Simulation summary

* ordered Ge$_{0.8}$Sn$_{0.1}$Si$_{0.1}$ (Cm): rev-vdW-DF2 (remark: doubtful: it includes the strain energy of another functional's geometry) energy of mixing from Ge4Si and Ge4Sn in the C2/m structure 7.585 meV/atom